Calculated properties

[DFT (LDA)] Li₂TlAsI₆ (#148), (11-20) slab, 10.8 Å film: ionization potential = 6.4 eV
[DFT-PBEsol] FeRhPdZn (#216), (110) slab, 6.3 Å film: net moment = 1.0 μB per atom
[DFT-r2SCAN] YRhGe (#62): energy of formation = -1.1 eV per atom
[optB88-vdW] Y₂Pt₂Bi (#127), point defect Hf_Y, 1 in 12 (remark: doubtful): density of states within about 0.4 eV of the Fermi level = 0.430 states/eV per atom
[DFT-HSE06] Li₂BaSiTe₄ (#121), (100) slab, 7.5 Å film: ionization potential = 6.1 eV
[DFT-r2SCAN] Ca₄NBiSe (#63), point defect Hᵢ×, 28-atom cell: largest shift of a host atom = 0.692 Å
[r2SCAN+D3(BJ)] LiMgCl₂Br (#11), (010) slab, 9.4 Å film: calculated band gap = 5.4 eV
[vdW-DF-cx] Ca₃Al₃Si₂TaO₁₄ (#150), point defect V_Ca×, 46-atom cell: net spin moment of the cell = 2 μB, largest spin moment on one atom = 0.418 μB
[rev-vdW-DF2] niobium diselenide (#194): density of states within about 0.4 eV of the Fermi level = 0.621 states/eV per atom
[r2SCAN+SOC] Ta₇Mo (#47), vanadium on the Ta site (site 4 of 5), 1 in 28 (remark: doubtful: it includes the strain energy of another functional's geometry): substitution energy = 0.3 eV
[DFT-r2SCAN] Ti₅CrRh₄ (#123): density of states within about 0.2 eV of the Fermi level = 0.798 states/eV per atom
[DFT (LDA)] GeBi₄Te₇ (#164), point defect Nb_Bi (site 2 of 2), 1 in 12 (remark: doubtful: it includes the strain energy of another functional's geometry): substitution energy = 0.8 eV
[DFT-r2SCAN] In₃Al₂NP₄ (#8), point defect Inᵢ×, 30-atom cell (remark: doubtful: the result may have an error that comes from the set-up or the analysis): largest spin moment on one atom = 0.062 μB
[DFT-HSE06] In3Ga4AlAs8 (Amm2), neutral Al-on-In antisite (site 1 of 3), 32-atom cell, from the pure elements (remark: doubtful: it includes the strain energy of another functional's geometry): defect formation energy = -0.6 eV
[MACE-MPA-0 (machine-learned potential)] Ru₂PtNiAl₄ (#99) (remark: without LO-TO splitting): top optical phonon = 356 cm⁻¹
[vdW-DF3-opt1] K2Pt (Fm-3m), (111) surface, 8.6 Å film: ionization potential = 3.0 eV